DFT results

Within DFT (PBEsol), spinel ZnTi2O4 is found to have an electronic density of states near the Fermi level (within about 0.4 eV) of 0.549 states/eV per atom.
Ag2Al2SeS3 (C2) was studied in HSEsol, where its theoretical band-gap energy equals 2.85 eV.